Calculated properties

Task: estimate the ωB97M-V//ωB97X-D3(BJ) result for an intermediate of the gas-phase ligand exchange TiHBr3 + BH3 → TiH2Br2 + BH2Br (singlet, with both the old and the new bonds) (remark: not checked against measurements).
Answer: 298 K enthalpy referenced to the isolated reactants -89.5 kJ/mol

Task: estimate the ωB97M(2) with measured sublimation enthalpies result for the reaction Mo(acac)3(g) + 5/4 CH3CH2OH(g) → Mo(s) + 7/2 CH3CCC(CH3)O(g) + 15/4 H2O(g) (acac: acetylacetonate) (remark: the same calculation in ωB97M-V missed its lab check).
Answer: ΔH_298K for the reaction 7.40 eV

Task: estimate the r2SCAN result for interstitial Ir in amorphous Y2O3 (charge state -1, averaged over the lowest-energy site in each cell) (remark: this method missed its lab check; a learned potential made the glass).
Answer: first-neighbour distance of the Ir atom 2.04 angstrom

Task: estimate the DD-PBE0 on HSE06 geometries result for substitutional Co on the La site in A-La2O3 (charge -2, spin 1, about C1 symmetry, nucleus: Co with 3 O at 1.91 to 2.29 Å and 2 La at 3.08 to 3.10 Å, part of the defect and with the most spin).
Answer: net spin within the atom's Voronoi cell 1.985 electrons